DFT results

Within CHGNet 0.3.0+D3(BJ) (machine-learned potential), Pt3 S1 Se5 (space group P31m) (+1% strain applied along the [112̄0] axis) (remark: doubtful: it relaxed to a cell whose proportions differ from the given one's by over 8%) is found to have an elastic strain energy of 0.279 meV atom⁻¹ and a uniaxial stress (+ tensile, − compressive) of 0.556 GPa.

Within PET-OMat-S (machine-learned potential), Cu1 S1 Te1 Y1 (space group P2₁/c) (+2.25% shear deformation between [010] and [100]) is found to have an elastic strain energy of 1.017 meV atom⁻¹ and a shear stress σ_s of 0.693 GPa.

Within MACE-MPA-0 (machine-learned potential), Ag2 S3 Sn1 Te1 Zn1 (space group Cm) (+4.5% shear deformation between [100] and [010]) is found to have an elastic strain energy of 1.013 meV atom⁻¹ and a shear stress σ_s of 0.283 GPa.

Within r2SCAN+D3(BJ), CsCuAs (space group C2/m) (-1.5% biaxial strain in the (100) plane) (remark: doubtful: the k-mesh, or the interpolation on it, may be too coarse) is found to have an elastic strain energy of 2.771 meV atom⁻¹ and a mean in-plane normal stress in the tension-positive convention of -0.893 GPa.

Within SevenNet-0 (machine-learned potential), PdPt3Si4 (space group P-1) (-4.5% uniaxial strain along [100], other dimensions held) is found to have an elastic strain energy of 20.79 meV atom⁻¹ and a uniaxial stress (+ tensile, − compressive) of -10.32 GPa.

Within PET-OMAD-S (machine-learned potential), In3GaTe3Se (space group Cm) (+1.5% uniaxial strain along [010]) is found to have an elastic strain energy of 0.825 meV atom⁻¹ and a uniaxial stress (+ tensile, − compressive) of 0.664 GPa.

ordered Si₀.₅Ge₀.₃₇₅Sn₀.₁₂₅ (space group Pmm2) ((010) plane strained biaxially by +1.5%) was studied in SevenNet-l3i5 (machine-learned potential), where its elastic strain energy equals 3.738 meV atom⁻¹ and its mean in-plane normal stress in the tension-positive convention equals 1.690 GPa.

delafossite LaCuO2 (space group R-3m) (-0.8% biaxial strain in the (10-10) plane) was studied in PBEsol+D3(BJ)-ATM, where its elastic strain energy equals 1.424 meV atom⁻¹ and its mean in-plane normal stress in the tension-positive convention equals -1.638 GPa.